{"compound": "Hf0.5Zr0.5O2:Al (6.25 cat%) in the monoclinic P21/c phase with compensating V_O on 1.56% of sites", "system": "fully relaxed, single Hf15Zr15Al2O63 SQS", "method": "r2SCAN", "remark": "not checked against measurements", "pseudocubic short-axis length [Å]": 5.131, "intermediate-length cell edge in the pseudocubic setting [Å]": 5.161, "longest cell edge in the pseudocubic setting [Å]": 5.314}
{"compound": "P21/c monoclinic phase of ZrO2 with Al dopants on 6.25% of cation sites and Ta co-dopants on 6.25%", "system": "epitaxial constraint: polar phase (001), biaxial strain 0%, orientation of lowest energy for this phase, 1 SQS, Zr28Al2Ta2O64", "method": "PBEsol", "remark": "not checked against measurements", "pseudocubic short-axis length [Å]": 5.012, "intermediate-length cell edge in the pseudocubic setting [Å]": 5.257, "longest cell edge in the pseudocubic setting [Å]": 5.260}
{"compound": "charge-compensated Cr-doped tetragonal Hf0.5Zr0.5O2 (P42/nmc) with Cr on 18.8% of cation sites and vacancies on 4.69% of O sites", "system": "fully relaxed, single Hf13Zr13Cr6O61 SQS", "method": "LDA", "remark": "not checked against measurements; the tetragonal cell is distorted, and is tetragonal only on average", "pseudocubic short-axis length [Å]": 4.995, "intermediate-length cell edge in the pseudocubic setting [Å]": 4.995, "longest cell edge in the pseudocubic setting [Å]": 5.093}
{"compound": "P42/nmc ZrO2 containing 3.12 cation% Ge and non-compensating O vacancies on 1.56% of the O sublattice", "system": "fully relaxed, single Zr31GeO63 SQS", "method": "PBEsol", "remark": "not checked against measurements", "pseudocubic short-axis length [Å]": 5.069, "intermediate-length cell edge in the pseudocubic setting [Å]": 5.069, "longest cell edge in the pseudocubic setting [Å]": 5.172}
{"compound": "P42/nmc Hf0.5Zr0.5O2 containing 3.12 cation% Ge and non-compensating O vacancies on 1.56% of the O sublattice", "system": "fully relaxed, single Zr16Hf15GeO63 SQS", "method": "PBEsol", "remark": "not checked against measurements", "pseudocubic short-axis length [Å]": 5.057, "intermediate-length cell edge in the pseudocubic setting [Å]": 5.058, "longest cell edge in the pseudocubic setting [Å]": 5.171}
{"compound": "charge-compensated Ba-doped tetragonal ZrO2 (P42/nmc) with Ba on 6.25% of cation sites and vacancies on 3.12% of O sites", "system": "fully relaxed, single Zr30Ba2O62 SQS", "method": "r2SCAN+rVV10", "remark": "not checked against measurements; the tetragonal cell is distorted, and is tetragonal only on average", "pseudocubic short-axis length [Å]": 5.124, "intermediate-length cell edge in the pseudocubic setting [Å]": 5.142, "longest cell edge in the pseudocubic setting [Å]": 5.222}
{"compound": "tetragonal (P42/nmc) ZrO2 with Sc on 3.12% of the cation sites and Cl on 1.56% of the anion sites", "system": "stress-free, one quasi-random Zr31ScO63Cl cell", "method": "r2SCAN+rVV10", "remark": "not checked against measurements", "pseudocubic short-axis length [Å]": 5.104, "intermediate-length cell edge in the pseudocubic setting [Å]": 5.104, "longest cell edge in the pseudocubic setting [Å]": 5.247}
{"compound": "antipolar orthorhombic (Pbca) ZrO2 with Gd on 6.25% of the cation sites, Sc on 6.25% of the cation sites and compensating vacancies on 3.12% of the O sites", "system": "stress-free, one quasi-random Zr28Gd2Sc2O62 cell", "method": "PBEsol", "remark": "not checked against measurements", "pseudocubic short-axis length [Å]": 5.065, "intermediate-length cell edge in the pseudocubic setting [Å]": 5.104, "longest cell edge in the pseudocubic setting [Å]": 5.233}
{"compound": "Si-doped antipolar orthorhombic Pbca Hf0.5Zr0.5O2 with 6.25% of the cation sites occupied by Si", "system": "epitaxial constraint: polar phase (001), biaxial strain -1%, orientation of lowest energy for this phase, 1 SQS, Hf15Zr15Si2O64", "method": "LDA", "remark": "not checked against measurements", "pseudocubic short-axis length [Å]": 4.929, "intermediate-length cell edge in the pseudocubic setting [Å]": 5.011, "longest cell edge in the pseudocubic setting [Å]": 5.174}
{"compound": "tantalum and nitrogen co-doped monoclinic Hf0.5Zr0.5O2 (P21/c) with cation-site and anion-site dopant fractions of 6.25% and 3.12% respectively", "system": "fully relaxed, single Hf15Zr15Ta2O62N2 SQS", "method": "LDA", "remark": "not checked against measurements", "pseudocubic short-axis length [Å]": 5.063, "intermediate-length cell edge in the pseudocubic setting [Å]": 5.146, "longest cell edge in the pseudocubic setting [Å]": 5.235}
{"compound": "t-ZrO2 (space group P42/nmc) co-doped with 6.25% Al and 3.12% Ce on cation sites plus 1.56% compensating V_O per O site", "system": "fully relaxed, single Zr29Al2CeO63 SQS", "method": "r2SCAN+rVV10", "remark": "not checked against measurements", "pseudocubic short-axis length [Å]": 5.081, "intermediate-length cell edge in the pseudocubic setting [Å]": 5.100, "longest cell edge in the pseudocubic setting [Å]": 5.215}
{"compound": "tetragonal (P42/nmc) Hf0.5Zr0.5O2 with Y on 12.5% of the cation sites, Ge on 6.25% of the cation sites and compensating vacancies on 3.12% of the O sites", "system": "stress-free, one quasi-random Hf13Zr13Y4Ge2O62 cell", "method": "r2SCAN+rVV10", "remark": "not checked against measurements", "pseudocubic short-axis length [Å]": 5.085, "intermediate-length cell edge in the pseudocubic setting [Å]": 5.117, "longest cell edge in the pseudocubic setting [Å]": 5.148}
{"compound": "antipolar orthorhombic (Pbca) ZrO2 with Ge on 6.25% of cation sites and uncompensated O vacancies on 1.56% of O sites", "system": "fully relaxed, single Zr30Ge2O63 SQS", "method": "r2SCAN+rVV10", "remark": "not checked against measurements", "pseudocubic short-axis length [Å]": 5.029, "intermediate-length cell edge in the pseudocubic setting [Å]": 5.085, "longest cell edge in the pseudocubic setting [Å]": 5.248}
{"compound": "antipolar orthorhombic (Pbca) Hf0.5Zr0.5O2 with Nb on 12.5% of the cation sites and compensating vacancies on 3.12% of the cation sites", "system": "stress-free, one quasi-random Zr14Hf13Nb4O64 cell", "method": "r2SCAN", "remark": "not checked against measurements", "pseudocubic short-axis length [Å]": 5.000, "intermediate-length cell edge in the pseudocubic setting [Å]": 5.070, "longest cell edge in the pseudocubic setting [Å]": 5.241}
{"compound": "charge-compensated Ca-doped tetragonal Hf0.5Zr0.5O2 (P42/nmc) with Ca on 3.12% of cation sites and vacancies on 1.56% of O sites", "system": "epitaxial constraint: polar phase (111), biaxial strain -1%, orientation of lowest energy for this phase, 1 SQS, Zr16Hf15CaO63", "method": "PBEsol", "remark": "not checked against measurements; the tetragonal cell is distorted, and is tetragonal only on average", "pseudocubic short-axis length [Å]": 5.087, "intermediate-length cell edge in the pseudocubic setting [Å]": 5.097, "longest cell edge in the pseudocubic setting [Å]": 5.144}
{"compound": "Hf0.5Zr0.5O2:Co (3.12 cat%) in the monoclinic P21/c phase with compensating V_O on 1.56% of sites", "system": "fully relaxed, single Zr16Hf15CoO63 SQS", "method": "PBEsol", "remark": "not checked against measurements", "pseudocubic short-axis length [Å]": 5.117, "intermediate-length cell edge in the pseudocubic setting [Å]": 5.182, "longest cell edge in the pseudocubic setting [Å]": 5.286}
{"compound": "tetragonal (P42/nmc) HfO2 with uncompensated vacancies on 1.56% of the O sites", "system": "clamped to the polar phase's (001) plane at -2% biaxial strain, in its own lowest orientation, Hf32O63 cell", "method": "r2SCAN+rVV10", "remark": "not checked against measurements", "pseudocubic short-axis length [Å]": 4.916, "intermediate-length cell edge in the pseudocubic setting [Å]": 5.125, "longest cell edge in the pseudocubic setting [Å]": 5.191}
{"compound": "monoclinic ZrO2, space group P21/c, with Ce substituted on 12.5% of the cation sublattice", "system": "epitaxial constraint: polar phase (001), biaxial strain 0%, orientation of lowest energy for this phase, 1 SQS, Zr28Ce4O64", "method": "LDA", "remark": "not checked against measurements", "pseudocubic short-axis length [Å]": 5.068, "intermediate-length cell edge in the pseudocubic setting [Å]": 5.243, "longest cell edge in the pseudocubic setting [Å]": 5.280}
{"compound": "monoclinic (P21/c) Hf0.5Zr0.5O2 with uncompensated vacancies on 6.25% of the O sites", "system": "stress-free, one quasi-random Hf16Zr16O60 cell", "method": "r2SCAN", "remark": "not checked against measurements", "pseudocubic short-axis length [Å]": 5.116, "intermediate-length cell edge in the pseudocubic setting [Å]": 5.214, "longest cell edge in the pseudocubic setting [Å]": 5.265}
{"compound": "antipolar o-HfO2 (Pbca) with 3.12% Ca cation substitution compensated by 1.56% vacancies on the O sublattice", "system": "epitaxial constraint: polar phase (001), biaxial strain -3%, orientation of lowest energy for this phase, 1 SQS, Hf31CaO63", "method": "r2SCAN+rVV10", "remark": "not checked against measurements", "pseudocubic short-axis length [Å]": 4.871, "intermediate-length cell edge in the pseudocubic setting [Å]": 5.078, "longest cell edge in the pseudocubic setting [Å]": 5.274}
{"compound": "tetragonal (P42/nmc) ZrO2 with Y on 12.5% of the cation sites and compensating vacancies on 3.12% of the O sites, with the dopants filling adjacent cation planes in turn, normal to the polar phase's c axis", "system": "stress-free, Zr28Y4O62 cell", "method": "r2SCAN", "pseudocubic short-axis length [Å]": 5.140, "intermediate-length cell edge in the pseudocubic setting [Å]": 5.152, "longest cell edge in the pseudocubic setting [Å]": 5.177}
{"compound": "Hf0.5Zr0.5O2:Er (6.25 cat%) in the monoclinic P21/c phase with compensating V_O on 1.56% of sites", "system": "fully relaxed, single Hf15Zr15Er2O63 SQS", "method": "r2SCAN", "remark": "not checked against measurements", "pseudocubic short-axis length [Å]": 5.166, "intermediate-length cell edge in the pseudocubic setting [Å]": 5.208, "longest cell edge in the pseudocubic setting [Å]": 5.334}
{"compound": "non-polar orthorhombic (Pbcn) Hf0.5Zr0.5O2 with Te on 6.25% of the cation sites", "system": "stress-free, one quasi-random Hf15Zr15Te2O64 cell", "method": "PBEsol", "remark": "not checked against measurements", "pseudocubic short-axis length [Å]": 4.967, "intermediate-length cell edge in the pseudocubic setting [Å]": 5.216, "longest cell edge in the pseudocubic setting [Å]": 5.699}
{"compound": "monoclinic (P21/c) HfO2 with Y on 12.5% of the cation sites and compensating vacancies on 3.12% of the O sites, with the dopants filling adjacent cation planes in turn, normal to the polar phase's a axis", "system": "unstrained Hf28Y4O62 supercell", "method": "PBEsol", "pseudocubic short-axis length [Å]": 5.147, "intermediate-length cell edge in the pseudocubic setting [Å]": 5.187, "longest cell edge in the pseudocubic setting [Å]": 5.309}
{"compound": "charge-compensated Y-doped tetragonal ZrO2 (P42/nmc) with Y on 6.25% of cation sites and vacancies on 1.56% of O sites", "system": "epitaxial constraint: polar phase (111), biaxial strain +2%, orientation of lowest energy for this phase, 1 SQS, Zr30Y2O63", "method": "LDA", "remark": "not checked against measurements; the tetragonal cell is distorted, and is tetragonal only on average", "pseudocubic short-axis length [Å]": 5.078, "intermediate-length cell edge in the pseudocubic setting [Å]": 5.094, "longest cell edge in the pseudocubic setting [Å]": 5.170}
{"compound": "antipolar orthorhombic (Pbca) HfO2 with Zr on 75% of the cation sites, with the dopants filling adjacent cation planes in turn, normal to the polar phase's c axis", "system": "unstrained Zr24Hf8O64 supercell", "method": "r2SCAN", "pseudocubic short-axis length [Å]": 5.035, "intermediate-length cell edge in the pseudocubic setting [Å]": 5.089, "longest cell edge in the pseudocubic setting [Å]": 5.259}
{"compound": "charge-compensated Er-doped tetragonal Hf0.5Zr0.5O2 (P42/nmc) with Er on 6.25% of cation sites and vacancies on 1.56% of O sites", "system": "epitaxial constraint: polar phase (111), biaxial strain +2%, orientation of lowest energy for this phase, 1 SQS, Hf15Zr15Er2O63", "method": "r2SCAN", "remark": "not checked against measurements; the tetragonal cell is distorted, and is tetragonal only on average", "pseudocubic short-axis length [Å]": 5.116, "intermediate-length cell edge in the pseudocubic setting [Å]": 5.138, "longest cell edge in the pseudocubic setting [Å]": 5.243}
{"compound": "monoclinic HfO2 (P21/c) missing 3.12% of its O atoms, with the resulting vacancies uncompensated", "system": "lattice-matched to the (001) plane of the polar phase at +2% biaxial strain, in its own lowest-energy orientation, Hf32O62 supercell", "method": "PBEsol", "remark": "not checked against measurements", "pseudocubic short-axis length [Å]": 5.108, "intermediate-length cell edge in the pseudocubic setting [Å]": 5.115, "longest cell edge in the pseudocubic setting [Å]": 5.332}
{"compound": "monoclinic (P21/c) HfO2 with Ti on 12.5% of the cation sites", "system": "clamped to the polar phase's (111) plane at -2% biaxial strain, in its own lowest orientation, one quasi-random Hf28Ti4O64 cell", "method": "LDA", "remark": "not checked against measurements; the monoclinic phase is strongly distorted", "pseudocubic short-axis length [Å]": 4.951, "intermediate-length cell edge in the pseudocubic setting [Å]": 5.058, "longest cell edge in the pseudocubic setting [Å]": 5.267}
{"compound": "non-polar orthorhombic (Pbcn) HfO2 with Ce on 6.25% of the cation sites, with the dopants filling adjacent cation planes in turn, normal to the polar phase's b axis", "system": "unstrained Hf30Ce2O64 supercell", "method": "r2SCAN", "pseudocubic short-axis length [Å]": 4.942, "intermediate-length cell edge in the pseudocubic setting [Å]": 5.240, "longest cell edge in the pseudocubic setting [Å]": 5.742}
{"compound": "antipolar o-ZrO2 (Pbca) with 6.25% Lu cation substitution compensated by 1.56% vacancies on the O sublattice", "system": "fully relaxed, single Zr30Lu2O63 SQS", "method": "PBEsol", "remark": "not checked against measurements", "pseudocubic short-axis length [Å]": 5.033, "intermediate-length cell edge in the pseudocubic setting [Å]": 5.095, "longest cell edge in the pseudocubic setting [Å]": 5.253}
{"compound": "Hf0.5Zr0.5O2:Y (6.25 cat%) in the monoclinic P21/c phase with compensating V_O on 1.56% of sites", "system": "epitaxial constraint: polar phase (001), biaxial strain -2%, orientation of lowest energy for this phase, 1 SQS, Hf15Zr15Y2O63", "method": "r2SCAN+rVV10", "remark": "not checked against measurements", "pseudocubic short-axis length [Å]": 4.954, "intermediate-length cell edge in the pseudocubic setting [Å]": 5.157, "longest cell edge in the pseudocubic setting [Å]": 5.384}